r2SCAN+rVV10 run on t-Hf0.5Zr0.5O2 (110) slab in vacuum (P42/nmc, 6 cation layers), indexed on a 3.6 × 3.6 × 5.2 Å cell, Hf and Zr in alternate planes, in-plane lattice relaxed, with areas as cut, bare (remark: not checked against measurements; the k-mesh can miss a band edge) finished: electron affinity (from the bulk band edge, mean of both faces) = 3.46 eV
r2SCAN run on S substituting for Mo at the coincidence interface of tetragonal MoSi2(110) with β-Si3N4(0001), most favorable segregation site, 1 solute per 0.53 nm², supercell with 3:1 surface cells, rotation angle 29.9°, in-plane strains in Si3N4 of 3.1% and 2.8% (remark: an idealized interface, with no sites tried inside the Si3N4) finished: shortest S-Si distance from the solute = 2.12 Å, shortest S-N distance from the solute = 2.86 Å, Bader charge of the S solute = -1.42 e, Voronoi volume of the S solute = 16.7 Å³
PBE0-D3(BJ)//ωB97X-D3(BJ) run on the gas-phase ion-pair formation e⁻ + BuPO3H2 → CH3CH2CH2CH2PO2OH⁺ (rearranged) + H⁻ + e⁻, parent molecule: butylphosphonic acid (remark: not checked against measurements) finished: thermochemical threshold energy at 0 K = 11.60 eV
r2SCAN+rVV10 run on orthorhombic Pca2_1 Hf0.5Zr0.5O2 with La and Y on 3.12% and 3.12% of the cation sites and compensating V_O on 1.56% of the O sites, zero pressure, one Hf15Zr15LaYO63 SQS finished: mean Bader charge of La = 2.12 e, mean Bader charge of Hf = 2.73 e, mean Bader charge of Zr = 2.68 e, mean Bader charge of Y = 2.25 e, mean Bader charge of O = -1.36 e